formula & system & functional & remark & result \\
\hline
the reaction Mo(CO)5* → Mo(CO)4* + CO* on Si-terminated hexagonal MoSi2(10-11) & - & RPBE//rev-vdW-DF2 & this method puts whole depositions too far uphill; the surface itself rearranges & reaction energy relative to isolated adsorbed species, without coadsorbate interactions -1.10 eV \\
clean Cu(111) surface & reaction [C4H9S]* + TaCl5 → Cl* + [C4H9S]TaCl4 at a full inhibitor layer of butanethiol (bound by BuSH → C4H9S* + ½ H2; 6.1 per nm²), less one molecule per cell,, 1.48 nm² surface unit cell & optB88-vdW//r2SCAN+rVV10 & not checked against measurements & E(separated products) − E(separated reactants) 0.24 eV \\
bare Mo(110) & reaction MoO2Cl2 → MoO2Cl* + Cl* at a full inhibitor layer of butylamine (bound by BuNH2 → C4H10N* + ½ H2; 5.9 per nm²), less one molecule per cell,, 1.54 nm² cell & r2SCAN+rVV10 & not checked against measurements; the inhibitors move aside, over an unknown barrier & ΔE, separated reactants → adsorbed products -4.18 eV \\
CCHCHC(a) → CHCHC(a) + C(a) on the iridium (111) surface & - & optB88-vdW//rev-vdW-DF2 & not checked against measurements & reaction energy relative to isolated adsorbed species, without coadsorbate interactions 0.54 eV \\
hydrogenated amorphous silicon carbonitride (SiCN:H) with 39% H (modelled as Si36N22C28H54) & reaction Si-CH3 + HBr → Si-Br + CH4 of one molecule with one Si-CH3 bond, at one 1.88 Å bond picked for a low transition state, with the attacked Si bonded to 1 N and 3 C, and the leaving C to 3 H and 1 Si at angles of 106°, 112° and 116° to the bond & rev-vdW-DF2 on r2SCAN+rVV10 geometries & the same calculation in r2SCAN+rVV10 missed its lab check on reaction energies; the glass is a bond-switching model & energy change on reaction (starting from the free gas and the empty glass, by-product lost to the gas phase, negative if energetically favoured) -1.11 eV \\
reaction TaH3(Cp)* → TaH3* + (Cp)* on Si-terminated TaSi2(10-12) & - & RPBE//rev-vdW-DF2 & this method puts whole depositions too far uphill; the surface itself rearranges & reaction energy relative to isolated adsorbed species, without coadsorbate interactions 1.49 eV \\
otherwise H-passivated 4H-SiC(000-1) surface with bilayer-high steps & reaction C2H4(g) → C2H4* (addition to dangling bonds; one C atom bonds to the bare site) at a bare Si atom at a step's edge, next to an H-covered Si atom, in-plane cell area 2.62 nm² & HSE06-D3(BJ)//r2SCAN+rVV10 & not checked against measurements & energy of the product relative to the separated reactants -1.09 eV \\
reaction Ni(dmap)2* + H* → Ni(dmap)* + Hdmap* on Ni-terminated δ-Ni2Si(100) (axes b < a < c) & Hdmap: 1-dimethylamino-2-propanol, dmap: 1-dimethylamino-2-propoxide & RPBE//rev-vdW-DF2 & this method puts whole depositions too far uphill & reaction energy relative to isolated adsorbed species, without coadsorbate interactions -1.71 eV \\
clean Ru(0001) surface & reaction HfCp(NMe2)3 → C11H22HfN3* + H* (by C-H scission; HfCp(NMe2)3 = (cyclopentadienyl)tris(dimethylamido)hafnium) at a full inhibitor layer of butanal (bound by butanal → C4H7O* + ½ H2; 3.8 per nm²), 1.57 nm² surface unit cell & r2SCAN+rVV10 & not checked against measurements; a product has no bond to the surface, and might desorb & ΔE, separated reactants → adsorbed products -0.19 eV \\
α-quartz SiO2(0001) with 9.7 geminal silanols per nm² & etch step (*O)2SiF(OH) + HF(g) + NH3(g) → (*O)2SiF2 + H2O(g) + NH3(g) (HF replacing OH, with NH3 as the proton's relay), 1.44 nm² cell & HSE06-D3(BJ)//r2SCAN+rVV10 & not checked against measurements & net energy change from isolated reactants to isolated products 0.12 eV; reaction energy from separated reactants to adsorbed products -0.64 eV; combined desorption energy of the two volatile products 0.76 eV \\
the reaction CH3CH(CH3)NC(CH3)N* → CH3C(CH3)NC(CH3)N* + H* on Al/Ni-terminated NiAl(110) & - & r2SCAN+rVV10//rev-vdW-DF2 & not checked against measurements & reaction energy relative to isolated adsorbed species, without coadsorbate interactions 0.52 eV \\
decomposition CH3C(C)O* → CH3CC* + O* over MnP-structured RhSi (011), Si termination, axes b < a < c & - & RPBE//rev-vdW-DF2 & not checked against measurements & reaction energy relative to isolated adsorbed species, without coadsorbate interactions 0.74 eV \\